Simulation summary

Formula	Symmetry	Functional	Bulk elastic modulus [GPa]
FeTaTe3	P21/m	r2SCAN+rVV10	29
Al4Rh3Ni	P4/mmm	r2SCAN	205
ordered Hf0.75Ti0.25O2	P-1	r2SCAN	191
ZrMoSb4	Cm	r2SCAN	94
MgCa3O4	Cmmm	r2SCAN	125
pyrochlore Ru2Tl2O7	-	r2SCAN	174
TlLu3C	Pm-3m	r2SCAN	94
RhCaGe3	I4mm	r2SCAN	93